Computed values

ReBa₂LiN₄ [#11], Hᵢ, growth conditions most conducive to defect formation by r2SCAN with HSE06 band edges (remark: further charges may be stable) → formation energy (EF = Eg/2) 0.40 eV
La4PtAu3 [Pmm2] by r2SCAN meta-GGA → Pt-site Vzz 12.8 ×10²¹ V/m², electric field gradient asymmetry η at the platinum nucleus 0.60
Zn₇MgO₈ [#8] by GW (G0W0 from r2SCAN) → calculated band gap including spin-orbit coupling 3.51 eV
Mo₄Y₂O₁₅ [#14], C_O, 4e (0.26, 0.64, 0.38), under optimal growth conditions for forming this defect by r2SCAN with HSE06 band edges (remark: further charges may be stable) → formation energy in the +3 charge state with the Fermi level at the valence band maximum -1.76 eV